{"compound": "monoclinic NaZr2TiF11", "space_group": "#12", "method": "r2SCAN", "a-axis lattice constant [Å]": 9.206, "lattice parameter b [Å]": 6.783, "c [Å]": 7.842}
{"compound": "hexagonal Cd3SSeTe", "space_group": "#186", "system": "(10-10) facet, 3.8-Å-thick slab", "method": "HSE06", "E_surf [J/m²]": 0.20}